Computed values

According to r2SCAN ΔSCF, an In atom (neighbours O at 2.13, 2.15, 2.18, 2.19 and 2.46 Å; H at 1.86 Å; nearest metal Zn at 3.10 Å; 1.86 Å from the defect) at interstitial H (charge -1; as H on metal; nearest metals In at 1.9 Å, In at 1.9 Å, In at 3.1 Å, Zn at 3.1 Å and Zn at 3.2 Å) in a-InZnO (In:Zn = 1:2) (remark: not checked against measurements; a learned potential made the glass; usually not the lowest form at this charge; without the cell's charged background, about 0.2 eV higher per unit of positive charge) has an indium 3d core-level binding energy minus its mean value in the film without defects of 0.10 eV.
According to rev-vdW-DF2, cyclo[CH(SiCl3)CHCHCHCH] adsorbed on Ni-terminated δ-Ni2Si(100) (axes b < a < c) has a change in zero-point energy upon adsorption of 0.01 eV, a Bader charge on the adsorbate (net) of -0.23 e, a work function change upon adsorption at one adsorbate per 1.05 nm² of -0.17 eV and a harmonic ν_max of the adsorbate of 3106 cm^-1.
At the HSE06 on r2SCAN geometries level, an O atom (bonded to 1 In and 2 Ga; 2.80 Å from the defect) at an O vacancy holding one H (charge +1; as H on metal; the missing O was bonded to 1 In and 2 Ga; nearest metals Ga at 1.7 Å, In at 2.2 Å, Ga at 2.4 Å, Ga at 2.7 Å and Ga at 3.5 Å) in amorphous In-Ga oxide (In:Ga = 3:1) (remark: such values missed their lab check; a learned potential made the glass) shows a ¹⁷O QCC (C_Q) of 5.36 MHz.
At the r2SCAN-D4//ωB97X-D3(BJ) level, bond scission in a free IrCl(PF₃)₂ molecule to form IrCl(PF₃) and PF₃ (remark: not checked against measurements; includes a large, rough spin-orbit shift) shows an energy required to break the bond at T = 0 K of 2.86 eV.
According to B3LYP-D4/C-PCM, the second transition state (TS2) on the pathway in which H₂F₃⁻ attacks SiF₃-OSi(OH)₃ (a cluster representing SiO₂) in water and breaks its Si–O bond (3 further explicit waters, etchant at 1 mol/L, associative path; at this point: Si-F forms and H transfer) has a distance between the central Si and the leaving O of 1.709 Å, an imaginary-mode frequency νi (magnitude) of 70 cm^-1, an interatomic distance r(Si-F) for the developing bond of 2.567 Å and an attack angle relative to the bond to the leaving group of 79 degrees.
According to HISS + transition-state theory with r2SCAN prefactors, interstitial H₂ in amorphous In-Zn-O (In:Zn = 2:1) (averaged over sites neighbouring voids) (remark: a learned potential made the glass; not checked against measurements; only 4 of 8 sites gave a value) has a log10 of the lowest-barrier hop's rate per second (charge 0, from one H on metal and a hydroxyl to H2, at 100 °C) of 3.7, a log10 of the lowest-barrier hop's rate per second (charge 0, from one H on metal and a hydroxyl to H2, at 250 °C) of 6.4 and a log10 of the lowest-barrier hop's rate per second (charge 0, from one H on metal and a hydroxyl to H2, at 400 °C) of 7.9.
At the r2SCAN ΔSCF on r2SCAN+rVV10 geometries level, an O atom (bonded to H and O, and to Ti of the surface) of intact adsorbed H2O2 on clean TiN(100) (adsorbed at a surface density of 0.86 × 10¹⁴ per cm²) (remark: its lab check passed, but had no case like this; at best metastable, as a reacted form is lower) shows an O 1s core-electron binding energy (CEBE) from EF on a scale anchored to one measured line of 533.57 eV.
At the optB88-vdW//rev-vdW-DF2 level, Nb₅N₆ [P6₃/mcm, no. 193] (remark: not checked against measurements) shows a Gibbs energy of formation, harmonic approximation, 200 °C, N₂ pressure 1 bar, from solid Nb of -1.022 eV per atom, a Gibbs energy of formation, harmonic approximation, 300 °C, N₂ pressure 1 bar, from solid Nb of -0.969 eV per atom and a Gibbs energy of formation, harmonic approximation, 400 °C, N₂ pressure 1 bar, from solid Nb of -0.916 eV per atom.
At the r²SCAN level, an O atom (bonded to 2 In and 2 Ga at 1.98 to 2.10 Å) in amorphous In-Ga oxide (In:Ga = 1:1) (defect-free, quenched sample 2) (remark: such values missed their lab check; a learned potential made the glass) shows a ¹⁷O QCC (C_Q) of -1.79 MHz and an EFG tensor asymmetry of 0.74.
At the RPBE//r2SCAN+rVV10 level, the reaction Al(CH3COO)3* + 3 H* (on O) → Al vacancy holding 3 H + Al(CH3COO)3(g) at a top Al atom (originally bonded to 3 O) on unmodified α-Al₂O₃(0001) surface (A = 1.37 nm² per surface cell) (remark: not checked against measurements; a state may be metastable) shows an etch product desorption energy of 3.81 eV.
At the harmonic transition-state theory on rev-vdW-DF2 level, the step in which adsorbed CHCHC(C)O and adsorbed O react to give adsorbed CCHC(C)O and adsorbed OH on Ru(101̄5) (remark: this method missed its lab check on barriers) shows a log10 of the forward reaction rate per site in s⁻¹ at unit coverages and 200 °C of 0.2, a log10 of the forward reaction rate per site in s⁻¹ at unit coverages and 300 °C of 2.5, a log10 of the forward reaction rate per site in s⁻¹ at unit coverages and 400 °C of 4.1 and a log10 of the reverse reaction rate per site in s⁻¹ at unit coverages and 300 °C of 2.3.
According to ωB97M-V//ωB97X-D3(BJ), gaseous SnCl3I (name: trichloroiodotin) (remark: not checked against measurements; probably a little low, as the bonds to iodine come out too short) has a vertical electron affinity of 1.42 eV and an anion vertical electron detachment energy (VEDE) of 3.55 eV.
At the ωB97M-V//ωB97X-D3(BJ) level, the gas-phase dissociative ionization e⁻ + ScCl3(OMe2) → ScCl3⁺ + Me2O + 2 e⁻ (remark: not checked against measurements) shows a thermochemical threshold at 0 K of 12.43 eV.
At the r2SCAN+rVV10 level, an MFM capacitor at V = 0 (film: Pca21 HfO₂ (001), both electrodes: ZrN (111) with Zr termination) (film thickness 8 cation planes, misfit strain taken up by rock-salt ZrN, sharp interfaces, no domain walls, P measured from cubic fluorite) (remark: not checked against measurements; the electrode is strained by up to 6.9%) shows a mid-film out-of-plane polarization as a fraction of the bulk value of 92 %.
According to r2SCAN+rVV10, CH₄/α-cristobalite SiO₂(101) with 4.9 Si–CH₃ nm⁻² (undissociated, 0.61 molecules/nm²) (remark: not checked against measurements) has an E_ads (negative for stable adsorption) of -0.13 eV.
At the collision-limit rate theory on PW6B95-D3(BJ)//ωB97X-D3(BJ) level, the gas-phase ligand exchange HfI4 + Al(CH3)2Cl → HfClI3 + Al(CH3)2I (remark: not checked against measurements; no saddle was found, and the real rate may be far lower) shows an upper limit to log₁₀ k at 100 °C (high-pressure limit, k in cm³ molecule⁻¹ s⁻¹) of -9.7, an upper limit to log₁₀ k at 200 °C (high-pressure limit, k in cm³ molecule⁻¹ s⁻¹) of -9.6, an upper limit to log₁₀ k at 300 °C (high-pressure limit, k in cm³ molecule⁻¹ s⁻¹) of -9.6 and an upper limit to log₁₀ k at 400 °C (high-pressure limit, k in cm³ molecule⁻¹ s⁻¹) of -9.5.
According to ωB97M-V/SMD//B3LYP-D4 with no outer waters, the [Fe(C₂H₆NO)(H₂O)₄]²⁺ complex in water (octahedral, sextet, ligand bound by 1 alcohol O and 1 amine N; ligand, in any protonation state: ethanolamine) has a partial charge on Fe from IAO population analysis of 1.85 e, an intrinsic atomic orbital charge on the ethanolamine ligand of -0.32 e, a mean IAO partial charge on the H₂O ligands of 0.12 e, an IAO charge on the most positive H of 0.447 e and an electron spin population at the iron centre of 4.25.
At the GGA-PBEsol level, tetragonal P42/nmc ZrO₂ with Ce substituting 6.25% of the cations (polar-phase (001) in-plane lattice, ε∥ = 0%, this phase in its lowest-energy epitaxial orientation, single quasirandom Zr₃₀Ce₂O₆₄ supercell) (remark: the same calculation in r2SCAN+rVV10 missed its lab check) shows an energy relative to the polar orthorhombic Pca2_1 film of 21.6 meV per formula unit.
According to LC-ωPBE-D3(BJ)/SMD//B3LYP-D4, the aqueous oxidation of the Si-Sb bond of SiH2(OH)-SbH2 (a cluster model of antimony-doped silicon) by peracetic acid (3 further explicit waters, etchant at 1 mol/L, multistep oxidation) (remark: this method missed its lab check; in ωB97M-V/SMD it lies below a neighboring minimum, so is no barrier from that side) has a G(TS2) − G(separated reactants) for H transfer at 25 °C of -241.9 kJ/mol.
According to r2SCAN+rVV10, the etch step (*Si)2(*SiH)Si(NH2) + H2O(g) + H2O(g) → (*Si)(*SiH)Si(NH2)(OH) + *SiH + H2O(g) (H2O breaking the Si-Si back bond, with a second H2O as the proton's relay) on Si(100)-(2×1), with one NH2 and one H on each dimer, and every NH2 on the same side of the row (1.18 nm² cell) (remark: its k-points omit Γ, so the gap may be too wide) has a highest occupied level of the slab relative to the vacuum level before reaction of -4.54 eV, a lowest unoccupied level of the slab relative to the vacuum level before reaction of -3.02 eV and an E_HOMO − E_vac of the slab (after the step, any gaseous product desorbed) of -4.54 eV.
According to DD-RSH-CAM, substitutional Bi on the Ga site (BiGa) in indium gallium zinc oxide [R3m, no. 160] has a d_min(Bi–O), q = +2 of 2.00 Å, a Δr(Bi) from the lattice site, q = +2 of 0.02 Å, a d_min(Bi–O), q = +1 of 2.09 Å, a Δr(Bi) from the lattice site, q = +1 of 0.03 Å, a d_min(Bi–O), q = 0 of 2.17 Å and a Δr(Bi) from the lattice site, q = 0 of 0.05 Å.
At the HSE06-D3//r2SCAN+rVV10 level, an adsorbed Cl atom on Ge(100)-2×1 with each dimer capped by one SH and one H and all SH groups along one side of the row (adsorbate surface density 0.78 × 10¹⁸ m⁻²) (remark: not checked against measurements; the program warned about an electronic state; a self-trapped state could be lower; the gap nearly closes, so it's sensitive to the cell and method) shows an E_ads (negative for stable adsorption) of -1.63 eV and an E_ads (vs. ½ Cl₂) of -0.32 eV.
At the harmonic transition-state theory on r2SCAN+rVV10//rev-vdW-DF2 level, the reaction Mo(N(CH3)2)(NH3)* → Mo(N(CH3)2)* + NH3* on Mo/N-terminated β-Mo2N(001) (remark: the same calculation in rev-vdW-DF2 missed its lab check on barriers; the program warned about an electronic state) shows a log10 of the reverse reaction rate per site in s⁻¹ at unit coverages and 300 °C of 7.4.
At the PBE0-D3(BJ)//ωB97X-D3(BJ) level, the gas-phase electron-impact dissociative ionization e + SnHCl → SnH⁺ + Cl + 2e (remark: not checked against measurements) shows a thermochemical threshold at 0 K of 11.20 eV.
At the rev-vdW-DF2 level, Hf substituting for Zr in free-standing monolayer 1T-ZrS₂ (remark: not checked against measurements) shows a formation energy when neutral (from hcp Hf and hcp Zr) of -0.01 eV.
At the DFT-LDA level, P21/c HfO₂ with 9.38% of the cations replaced by Pb, charge-balanced by O vacancies at 4.69% site concentration (no applied stress, one SQS realization with cell contents Hf₂₉Pb₃O₆₁) (remark: not checked against measurements) shows a smallest of the three pseudocubic lattice parameters of 5.012 Å, an intermediate-length cell edge in the pseudocubic setting of 5.184 Å and a long-axis lattice parameter of the pseudocubic cell of 5.227 Å.
According to DD-PBE0 on r2SCAN+rVV10 geometries, a (101) superlattice of rutile TiO2 and SiO2 (1 and 1 cation planes in turn, stress-free, space group P21) (remark: not checked against measurements) has a calculated E_gap of 3.3 eV.
According to r2SCAN+rVV10, monoclinic (P21/c) ZrO2 with Al on 3.12% of the cation sites, Ga on 3.12% of the cation sites and compensating vacancies on 1.56% of the O sites (stress-free, one quasi-random Zr30AlGaO63 cell) has an average Born effective charge of Al of 3.50 e, an average Born effective charge of Zr of 5.25 e, an average Born effective charge of Ga of 3.34 e and an average Born effective charge of O of -2.61 e.
According to HSE06 (partly with r2SCAN force constants) + T-matrix and Boltzmann transport, an O interstitial defect (Oᵢ) in cubic boron arsenide (defect conc. 1E20/cm³, charge 0) (remark: the same calculation in r2SCAN missed its lab check; from a small supercell, whose images affect the defect strongly; rough, as an atom is too loosely held to be harmonic) has an average inverse phonon lifetime due to defects at 1.5 THz of 45 ns⁻¹, an average inverse phonon lifetime due to defects at 2 THz of 0.64 ns⁻¹, an average inverse phonon lifetime due to defects at 3 THz of 2.2 ns⁻¹, an average inverse phonon lifetime due to defects at 4 THz of 20 ns⁻¹, an average inverse phonon lifetime due to defects at 6 THz of 41 ns⁻¹ and an average inverse phonon lifetime due to defects at 8 THz of 34 ns⁻¹.
According to optB88-vdW//rev-vdW-DF2, CH₂OH(a) → CHOH(a) + H(a) on CoAl(110)-Al/Co (remark: not checked against measurements) has a ΔrE for separately adsorbed species of -0.31 eV.
According to r²SCAN, P21/c ZrO₂ with 3.12% of the cations replaced by Be, charge-balanced by O vacancies at 1.56% site concentration (no applied stress, one SQS realization with cell contents Zr₃₁BeO₆₃) (remark: not checked against measurements) has a calculated E_gap (counting any defect levels) of 4.1 eV.
At the RPBE level, Mg at the Cu/TiN coincidence phase boundary with (111) planes facing each other and N-terminated TiN (solute coverage 1 atom per 0.66 nm², 4:3 coincidence cell, 30° rotation, TiN strained -2.4% and -2.4%) (remark: the same calculation in r2SCAN missed its lab check; an idealized interface, with no sites tried inside the TiN; the two sides sheared, so it depends on the coverage) shows a Rice-Wang ΔW_sep per solute, solute retained on the cleaved TiN surface (< 0 embrittling) of -0.71 eV.